{"compound": "ferroelectric orthorhombic ZrO2", "system": "zirconium-site gold", "method": "HSE06", "Au–O nearest-neighbour bond length for charge -2 [Å]": 2.08, "Au dopant offset from the lattice site at q = -2 [Å]": 0.26, "Au–O nearest-neighbour bond length for charge -3 [Å]": 2.07, "Au dopant offset from the lattice site at q = -3 [Å]": 1.05}